First-principles data

formula & symmetry & theory & result & measured \\
\hline
KBi3O4Cl2 & Amm2 & DFT-r2SCAN & theoretical band gap 2.98 eV & - \\
Au5Ga2Sn2 & C2/m & DFT-r2SCAN & reflectance (450 nm) 67 %; reflectance (550 nm) 69 %; reflectance (633 nm) 73 %; reflectance (650 nm) 74 % & - \\
Mg5InSn6 & Immm & DFT-r2SCAN & electrons per atom (filled shells, In 5s) 1.5; band centre from the Fermi level (filled shells, In 5s) -4.71 eV; electrons per atom (filled shells, In 5p) 2.0; band centre from the Fermi level (filled shells, In 5p) -4.24 eV; electrons per atom (filled shells, Sn 5s) 1.7; band centre from the Fermi level (filled shells, Sn 5s) -7.04 eV & - \\
CoAl4B2O10 & P21/c & r²SCAN+U & electron mass (at 3° from a) 12 m_e; electron mass (along b) 42 m_e & - \\
PbInSbBr6 & P-31c & r²SCAN+rVV10 & electrons per atom (filled shells, Sb 5s) 2.0; band centre from the valence band top (filled shells, Sb 5s) -8.62 eV; electrons per atom (filled shells, Sb 5p) 2.1; electrons per atom (filled shells, Br 4p) 5.3; band centre from the valence band top (filled shells, Br 4p) -3.04 eV & - \\
YScCu2 & P4/mmm & DFT-r2SCAN & formation energy -0.21 eV per atom & - \\
Ca2Pd2Cd & Immm & DFT-r2SCAN & resistivity times mean free path along worst axis 18.9 ×10⁻¹⁶ Ω m² & - \\
Zr2Rh3Cd & P-3m1 & DFT-r2SCAN & formation energy -0.76 eV per atom & - \\
Mg2Pd5Zn & Pbam & DFT-r2SCAN & interband ε2 (0.5 eV) 81; interband ε2 (0.75 eV) 41; interband ε2 (1 eV) 33; interband ε2 (1.25 eV) 28; interband ε2 (1.5 eV) 32; interband ε2 (2 eV) 17 & - \\
Ta3SeCl7 & P3m1 & r²SCAN + spin-orbit coupling & valence spin splitting 12 meV; valence spin splitting coefficient α 0.10 eV Å; conduction spin splitting 12 meV; conduction spin splitting coefficient α 0.14 eV Å & - \\
Y6VBi2 & P-62m & r²SCAN+rVV10 & mean Bader charge (Y) 1.18 e; mean Bader charge (V) -2.89 e; mean Bader charge (Bi) -2.09 e & - \\
SnSe2 & I-42d & r²SCAN+rVV10 & mean electron effective mass 0.24 electron masses & SnSe2 (trigonal, P-3m1): electron mass = 2.9 m_e (density-of-states) \\
Ag7Au2In2 & C2/m & DFT-r2SCAN & states at the Fermi level per eV per atom of its element (Ag 4d) 0.045; states at the Fermi level per eV per atom of its element (Au 5d) 0.072; states at the Fermi level per eV per atom of its element (In 5s) 0.099; states at the Fermi level per eV per atom of its element (In 5p) 0.55 & - \\
LaMgIn & P-62m & DFT-r2SCAN & shear modulus 34.6 GPa; Young's modulus 84.1 GPa; Poisson ratio 0.22; density 5.36 g/cm³; hydrostatic bulk modulus 49.1 GPa; universal anisotropy index 0.38 & - \\
Sc4OsCu2Ga & R-3m & DFT-r2SCAN & wavelength (dip in reflectance) 670 nm; reflectance (dip in reflectance) 35 % & - \\
KCuHgF6 & P312 & r²SCAN shifted to the HSE06 gap & onset of direct absorption at 1 per μm 3.58 eV; theoretical onset above band gap 0.13 eV; onset of direct absorption at 10 per μm 3.63 eV; direct absorption at 589 nm 0.00 per μm; efficiency of an ideal solar cell 0.5 μm thick by direct absorption 0.8 % & - \\